Simulation summary

With PBEsol, we obtain for a nanosheet of cadmium chloride (CdCl$_2$) an electron affinity χ of 3.93 eV.
Calculations on cubic Cs3Sb [Fm-3m] with RPBE yield a harmonic average of the effective mass of holes over crystal directions of 0.777 mₑ.
With PBEsol, we obtain for rocksalt titanium nitride [Fm$\bar{3}$m, No. 225] ([001] axis strained by +3%, remaining dimensions unchanged) an average nearest-neighbor distance of 2.102 Å, a distance from titanium to the closest atom in its first coordination shell of 2.102 Å and a maximum distance from Ti to its first-shell neighbors of 2.165 Å.
With PBEsol, we obtain for TaCoCuAl [Pmm2] a volume of 13.4 Å3/atom.